Computed values

- bare GaN(10-10), surface Ga atom (bonded to H and 3 N; 0.1 Å above the adsorbate-free surface's top heavy atom; one of 2 alike) beside reacted Si2H6 (split into H4Si2 (on N) and 2 × H (on Ga)), coverage 1.01 per nm²: r²SCAN on r²SCAN+rVV10 geometries (remark: other products may be lower) Bader charge of Ga (ground state) 1.46 e, Bader charge of Ga (with the core hole, counting its charge) 1.77 e
- pristine (010) facet of Pnma NiSi (smallest lattice constant b), Cl atom (bonded to Al, and to Si of the surface) of intact adsorbed AlMeCl2, coverage 0.89 per nm²: r²SCAN on r²SCAN+rVV10 geometries (remark: the thin slab distorts; the surface is metastable, as it has a lower form; at best metastable, as a reacted form is lower) Bader charge of Cl (ground state) -0.81 e, Bader charge of Cl (with the core hole, counting its charge) -0.14 e, adsorbate's gain of Bader electrons with the core hole (which overstates the charge transfer) 0.42
- transition state of the gas-phase protolysis Ti(N(CH3)2)3Cp + CH3OH → Ti(N(CH3)2)2(CH3O)Cp + HN(CH3)2, singlet path: ωB97X-D3(BJ) Ti-N distance (breaking bond) 2.17 Å, Ti-N Mayer bond order (breaking bond) 0.60, H-O distance (breaking bond) 1.13 Å, H-O Mayer bond order (breaking bond) 0.61, Ti-O distance (forming bond) 2.34 Å, Ti-O Mayer bond order (forming bond) 0.43
- zinc-blende gallium arsenide (F-43m), tungsten in an interstitial position, charge +3, spin 3/2, about Td symmetry, nucleus: Ga with 4 As at 2.37 to 2.53 Å and 1 W at 2.69 Å, 2.69 Å from the atom with the most spin, mean of 4 alike: r²SCAN on HSE06 geometries net spin on the atom (in its Voronoi cell) 0.029 electrons
- Si<sub>0.5</sub>Ge<sub>0.5</sub>(100) with each dimer bearing OH at its Si end and H at its Ge end, on alternating sides from dimer to dimer along the row, band of the umbrella of CH3 bonded to Si (3 modes per cell) at the reacting site after the step O-H* + SiMe3(NMe2) → O-SiMe3* + HNMe2, 1.2 nm² cell: rev-vdW-DF2 (remark: one random arrangement of the alloy; the product may have lower forms) harmonic wavenumber (intensity-weighted mean) 1232 cm-1
- a Si vacancy near the interface of HfO2/SiO2 on Si0.75Ge0.25(001) strained to Si, 1.6 Å into the Si0.75Ge0.25 from interface 4, the lower (001) face of Si0.75Ge0.25 against SiO2, at a site bonded to 4 Si: HISS (remark: one site in one model; one charge is only metastable; the defect moves or rebonds away from this site; includes a wider rearrangement of the stack; the same calculation in HSE06 missed its lab check) transition level above valence band of Si0.75Ge0.25 (+2/+1) -0.18 eV
- Ti2N (P42/mnm), K migration by the vacancy mechanism, on Ti's site, paired with a vacancy of Ti: RPBE on r²SCAN geometries (remark: the same calculation in r2SCAN missed its lab check) activation energy of diffusion at a fixed vacancy concentration 1.54 eV
- gaseous GeEtCl, name: chloro(ethyl)germanium: G0W0@ωB97X-D3(BJ)//ωB97X-D3(BJ) binding energy of occupied level 7 (counted from the highest, with levels of like energy grouped) 15.6 eV, binding energy of occupied level 8 (counted from the highest, with levels of like energy grouped) 16.5 eV
- Ge(111) with a single hydrogen atom chemisorbed on each first-layer germanium atom, etch step (*Ge)SiBr3 + H2O(g) → *GeH + SiBr3(OH)(g) (H2O breaking the last Si-Ge back bond), 1.25 nm² cell: r²SCAN+rVV10 length of the new Ge-H bond in the product 1.54 Å
- homogeneous gas reaction in which BH<sub>2</sub>Br and SiH<sub>4</sub> swap ligands to yield BH<sub>3</sub> and SiH<sub>3</sub>Br: transition-state theory with Eckart tunneling on r²SCAN-D4//ωB97X-D3(BJ) (remark: not checked against measurements) log10 of the rate constant in cm³ molecule⁻¹ s⁻¹ (100 °C, high-pressure limit) -18.6, log10 of the rate constant in cm³ molecule⁻¹ s⁻¹ (200 °C, high-pressure limit) -17.4, log10 of the rate constant in cm³ molecule⁻¹ s⁻¹ (300 °C, high-pressure limit) -16.5, log10 of the rate constant in cm³ molecule⁻¹ s⁻¹ (400 °C, high-pressure limit) -15.9
- Ge•(Si₂Ge) dangling bond near the relaxed Si<sub>0.75</sub>Ge<sub>0.25</sub>(001)/SiO<sub>2</sub> boundary, 0.9 Å into the Si0.75Ge0.25 from interface 1, total charge 0, reaction: Ge• + HCl → Ge-Cl + H: r²SCAN+rVV10 (remark: one path at one site in one model; the released atom ends up bonded, not free; an end point may not be fully relaxed; the climb out of an intermediate well exceeds this barrier; more than one step, with one saddle converged; the path dips below its start; not checked against measurements) forward barrier 0.22 eV
- decomposition HCOOH* → HCO* + OH* at 1.2 PhEt nm⁻² precoverage on Mo(321), 1.67 nm² cell, PhEt: ethylbenzene: harmonic transition-state theory on rev-vdW-DF2 (remark: this method missed its lab check on clean surfaces' barriers; any barrier to entering the layer is left out) log10 of the reaction probability per collision from the gas (300 °C, if the layer doesn't block it) 0.0
- beta-Ga2O3 (C2/m), interstitial C, charge +1, spin 1/2, about C1 symmetry, nucleus: Ga with 6 O at 1.92 to 2.07 Å, 2.68 Å from the atom with the most spin: hybrid DFT (HSE06) (remark: this charge is never the stable one; the isotropic part lacks core polarization) isotropic ⁶⁹Ga hyperfine coupling a 196 MHz, axial ⁶⁹Ga hyperfine coupling b (A∥ = a + 2b) 5.69 MHz
- RhAl(110) slab with one Ir atom substituted at the Rh site 0.2 Å below its Al/Rh-terminated surface: BEEF-vdW on rescaled rev-vdW-DF2 geometries (remark: the same calculation in rev-vdW-DF2 missed its lab check on pure metals) substitution energy (Ir taken from solid Ir, Rh returned to solid Rh) 0.25 eV
- (101)-oriented alpha-cristobalite SiO<sub>2</sub> with 4.9 Q3 Si-OH surface sites per nm², gain peak (mostly the bend of OH bonded to Al and Si) in the infrared difference spectrum (after less before, reacting groups only, field normal to the surface, 20 cm-1 line width) of the step O-SiMe3* + AlCl3 → O-AlCl2* + SiMe3Cl (earlier: SiMe3(NMe2) binds at O-H and loses NMe2 as HNMe2), 1.6 nm² cell: r²SCAN+rVV10 (remark: such values missed their lab check in r2SCAN+rVV10; the product may have lower forms) harmonic wavenumber 1261 cm-1
- bixbyite indium oxide (Ia-3), titanium-oxygen pair (Ti<sub>In</sub>–O<sub>i</sub>), charge +2, spin 1/2, on the In site with 6 O at a mean 2.19 Å, about C1 symmetry, nucleus: O with 1 O at 1.31 Å, 1 Ti at 2.09 Å and 1 In at 2.29 Å, 1.31 Å from the atom with the most spin: r²SCAN on HSE06 geometries quadrupole coupling eQVzz/h of ¹⁷O -13.9 MHz, net spin on the atom (in its Voronoi cell) 0.389 electrons